SnCsClI2 [Pmmm, #47], -0.5% uniaxial strain along [010] / revPBE / theoretical E_gap: 1.85 eV
FeB2 (iron diboride) [Pnma, #62], +2% biaxial strain in the (010) plane, other dimensions held / GW (G₀W₀@PBE) / theoretical E_gap: 0.52 eV